First-principles data

* orthorhombic Mg3S2SeTeZn (No. 25), Pmm2-ordered, unlike-pair fraction 29%: MS-PBEl (remark: doubtful: it includes the strain energy of another functional's geometry) energy measured from that of the Pmm2 ordering with an unlike-pair fraction of 57% -3.367 meV atom⁻¹